- NZnZr2 in Cmcm: LDA (remark: doubtful: it includes the strain energy of another functional's geometry) formation enthalpy -1.30 eV per atom
- Mg4Pd5Au in P4/mmm: PET-OMat-S (machine-learned potential) formation enthalpy -0.63 eV per atom
- WCl4 in C2/m: HSE06+D3(BJ) (remark: doubtful: it includes the strain energy of another functional's geometry) formation enthalpy -0.91 eV per atom; vs expt.: formation enthalpy = -448 kJ/mol (298 K)
- AuInPd3 in Cmcm: GAM (remark: doubtful: it includes the strain energy of another functional's geometry) formation enthalpy -0.26 eV per atom
- Be3MnSe4 in P-43m: r2SCAN (remark: not the ground state) formation enthalpy -0.88 eV per atom
- AgCu2In2Ni in P3m1: optPBE-vdW (remark: doubtful: it includes the strain energy of another functional's geometry) formation enthalpy 0.05 eV per atom
- Hf2PtSe4Te2 in Cm: rVV10 formation enthalpy -0.78 eV per atom
- KORbS2Sn2 in C2/m: SCAN (remark: doubtful: it includes the strain energy of another functional's geometry) formation enthalpy -1.09 eV per atom
- ordered ZrSe0.75S0.25 in I4mm: r2SCAN formation enthalpy -1.46 eV per atom
- BiCu6SbTe8 in Amm2: AM05 (remark: doubtful: it includes the strain energy of another functional's geometry) formation enthalpy -0.03 eV per atom
- F4O3Pu4S in I-42m: BEEF-vdW (remark: doubtful: it includes the strain energy of another functional's geometry) formation enthalpy -3.21 eV per atom
- CsMo3Te3 in P63/m: rev-vdW-DF2 (remark: doubtful: it includes the strain energy of another functional's geometry) formation enthalpy -0.47 eV per atom